| Compound | System | Functional | Remark | Isotropic on-site force constant of Ti [eV/Å²] |
|---|---|---|---|---|
| ZB GaAs | titanium substituting for gallium, charge state +1 | PBEsol | from a small supercell, whose images affect the defect strongly | 11.9 |